crystal	symmetry	system	functional	remark	result
WAs2 (tungsten diarsenide)	I4/mmm	-	PBE+D3(BJ)	-	volume 17 Å³ per atom
MoAg intermetallic	Cmmm	-	PET-OMAD-S (machine-learned potential)	-	lowest optical phonon at the zone centre (negative if imaginary) 57.68 cm⁻¹
titanium niobium vanadium nitride TiNbVN3	P3m1	(11-20)-plane biaxial strain: +1.6%	PW91	-	density of states within about 0.2 eV of the Fermi level 0.486 states/eV per atom
V2S2SeTe	P3m1	in the unit cell of Sn2S2SeTe	PBE+D3(BJ)	-	mean distance to the nearest neighbour 2.518 Å; mean distance from the V site to its 6 nearest neighbours 2.574 Å
scheelite-type NaO4I	I4_1/a	(001)-plane biaxial strain: +3%	GLLB-SC	-	mean electron effective mass 0.89 electron masses
AlSn intermetallic	P-6m2	-1.5% axial strain in the [0001] direction	PET-OMAD-S (machine-learned potential)	without LO-TO splitting	highest zone-center phonon frequency 231 cm⁻¹
Ti4CN3	Pmmm	3 GPa	PBE	-	density of states within about 0.4 eV of the Fermi level 0.354 states/eV per atom
CoCl2 (cobaltous chloride)	-	sheet, +0.75% uniaxial strain along the shortest lattice vector	PW91	without LO-TO splitting	highest zone-center phonon frequency 252 cm⁻¹